{"compound": "protolytic elimination of CH3CHCH2 from Rh(CH2CHCH2)3 + CH3CH2OH to form Rh(CH2CHCH2)2(CH3CH2O) in the gas phase", "method": "transition-state theory with Eckart tunneling on PBE0-D3(BJ)//ωB97X-D3(BJ)", "remark": "the same calculation in ωB97M-V missed its lab check on rates", "log10 of the high-pressure-limit rate constant (cm³ molecule⁻¹ s⁻¹) at 100 °C": -22.1, "log10 of the high-pressure-limit rate constant (cm³ molecule⁻¹ s⁻¹) at 200 °C": -20.8, "log10 of the high-pressure-limit rate constant (cm³ molecule⁻¹ s⁻¹) at 300 °C": -19.8, "log10 of the high-pressure-limit rate constant (cm³ molecule⁻¹ s⁻¹) at 400 °C": -19.2}